First-principles data

formula, symmetry, system, functional, remark, result, measured
Ge2 O6 Sn1 Zr1, Fm-3m, -, MACE-MPA-0 (machine-learned potential), -, lowest q = 0 optical phonon frequency ν_opt (minus sign if imaginary) -261.8 cm-1, -
orthorhombic perovskite barium metatitanate, -, -1.5% biaxial strain parallel to (010), PBEsol, -, lowest q = 0 optical phonon frequency ν_opt (minus sign if imaginary) 139.9 cm-1; mean clamped-ion dielectric constant 6.265; direction-averaged n(0) 2.503, "unstrained BaTiO3 (P4mm): electronic permittivity 5.8 (from n squared); unstrained BaTiO3 (orthorhombic, Amm2): refractive index 2.395 (at 589 nm, least principal value)"
Ge1 Si3, R3m, -, PBEsol, -, lowest q = 0 optical phonon frequency ν_opt (minus sign if imaginary) 88.41 cm-1, -
C1 Cr1 N1 Ti1, R3m, -, PET-OMat-S (machine-learned potential), not the ground state, lowest q = 0 optical phonon frequency ν_opt (minus sign if imaginary) 138.2 cm-1, -